Y₂WMoGe₂C (space group Cm, monoclinic), +3% strain along [001], no Poisson relaxation / PET-OMAD-S (machine-learned potential) / ΔE vs. the undeformed cell: 8.686 meV atom⁻¹ / applied uniaxial stress (σ > 0 for tension): 5.120 GPa
CH₄N₂Se (space group Pmc2₁, orthorhombic), shear strain of +1.8% between the [100] and [001] directions / PET-OMat-S+D3(BJ) (machine-learned potential) / ΔE vs. the undeformed cell: 0.025 meV atom⁻¹ / shearing stress (τ): 0.030 GPa
TiRh₄Zn₂Ge (space group P4/mmm, tetragonal), ε_biax = +2% in the (001) plane, all other strains zero / PET-MAD-S 1.6 (machine-learned potential) / ΔE vs. the undeformed cell: 13.02 meV atom⁻¹ / average in-plane stress (tensile positive): 7.367 GPa
Ga2Al2NP3 (space group P3m1), +3% uniaxial strain along [0001], other dimensions held / PBEsol / ΔE vs. the undeformed cell: 9.839 meV atom⁻¹ / applied uniaxial stress (σ > 0 for tension): 5.893 GPa